Computed values

Crystal	Symmetry	Case	Functional	Remark	Result
the reaction MoO2I2* → MoO2I* + I* on Mo(321)	-	-	optB88-vdW//rev-vdW-DF2	this method puts whole depositions too far uphill	reaction energy with each species adsorbed separately -0.20 eV
Ca5Ir	Pnma	r2SCAN structure, axes c < a < b	DFT-PBEsol	-	G/A (ballistic) across (111) 0.238 ×10¹⁵ S/m²
germanium	-	Sb interstitial (Sbᵢ), at the energy minimum of the migration path	DFT (r2SCAN)	a rival form or path lies close; this method missed its lab check	lowest eigenvalue of the elastic dipole tensor in charge state +1, with the Fermi level at the VBM (positive for lattice expansion) 13.8 eV; second-largest principal value of the elastic dipole tensor Pij at q = +1 with the Fermi level at the valence band edge (positive sign for expansion) 15.5 eV; P_max(q = +1, EF = E_VBM), largest eigenvalue of the elastic dipole tensor (positive = expansion) 19.4 eV
interstitial O near the interface of amorphous Al2O3 on amorphous InGaZnO4	-	1.5 Å into the amorphous InGaZnO4 from interface 1, bonded to 1 O at charge +2, bonded to 1 Al + 1 Ga at charge -2	hybrid DFT (HSE06)	one site in one model; shallow levels aren't counted; includes a wider rearrangement of the stack; the defect moves or rebonds away from this site; its depth differs with its charge	lowest-formation-energy charge state with the Fermi level at the valence band edge of amorphous InGaZnO₄ 2 e; charge state of lowest formation energy at the conduction band minimum of amorphous InGaZnO₄ -2 e
silicon	-	Cd on a lattice site (CdSi), charge -1, spin 1/2, about Cs symmetry, nucleus: Si with 4 Si at 2.34 to 2.36 Å, 6.12 Å from the atom with the most spin	hybrid DFT (HSE06)	sensitive to the k-mesh	N↑ − N↓ in the atom's Voronoi cell 0.020 electrons; integrated s spin density inside the atomic PAW sphere 0.001 electrons; p-projected spin magnetization within the atom's PAW sphere 0.008 electrons; integrated d spin density inside the atomic PAW sphere 0.001 electrons
magnesium oxide	-	F interstitial (Fᵢ)	DD-RSH-CAM	-	shortest F–Mg separation, defect charge -1 1.87 Å
PtS₂ on HfS₂ (antiparallel heterobilayer, AbC AcB stacking)	-	stacking listed bottom to top, anions in uppercase, layers strained to a common in-plane lattice constant	rev-vdW-DF2	not checked against measurements	Ev vs. top-surface vacuum level -6.395 eV; CBM energy referenced to the top-surface vacuum level -5.459 eV
Al₃YN₄	#8	Hf at the Al position (HfAl), ordered alloy, Wyckoff position 2a, coordinated by 4 N at an average distance of 1.95 Å	r²SCAN with HSE06 band edges	a further charge may be stable; this method missed its lab check	most positive stable charge 1 e; minimum stable charge q_min 0.00 e
amorphous SiO₂ with 4.1×10¹⁴ OH/cm²	-	reaction [C5H9O2]* + MoCl5 → Cl* + [C5H9O2]MoCl4 at a full inhibitor layer of pivalic acid (bound by tBuCOOH + OH* → C5H9O2* + H2O; 2.8 per nm²), cell footprint 1.45 nm²	HSE06-D3(BJ)//r²SCAN+rVV10	not checked against measurements; one patch of a glass that a learned potential made; the slab has a lower form	ΔE, separated reactants → adsorbed products -0.76 eV; ΔE, separated reactants → separated products -0.07 eV
amorphous phase of InGaZnO₄ (3 K/ps quench)	-	In atom (bonded to 5 O; 3.98 Å from the defect) at an O vacancy holding one H (charge -1; as H on metal; the missing O was bonded to 2 In, 1 Ga and 1 Zn; nearest metals In at 1.3 Å, In at 2.1 Å, Ga at 2.3 Å, Zn at 2.7 Å and Ga at 3.4 Å)	LAK on r²SCAN geometries	such values missed their lab check, which had only other elements; a learned potential made the glass; metals trap two of the electrons, and in HSE06 such forms are almost never as stable as charge +1	¹¹⁵In quadrupolar coupling constant C_Q 358 MHz
single Cu adatom on the Rh(111) surface	-	-	DFT-PBEsol	-	shortest interatomic distance to Rh at the top of the lowest hopping barrier 2.40 Å; vertical distance above the clean surface's outermost atom at the saddle of the minimum-barrier hop 1.93 Å; Bader charge in the transition state (TS) of the easiest hop 0.18 e; size of the adatom's Hirshfeld spin moment at the activated state of the easiest hop 0.00 Bohr magnetons
α-Al2O3	R-3c	P on Al's site, charge -2, P relaxed off the site	DFT (r2SCAN)	-	off-centre shift of phosphorus relative to the lattice site 0.85 Å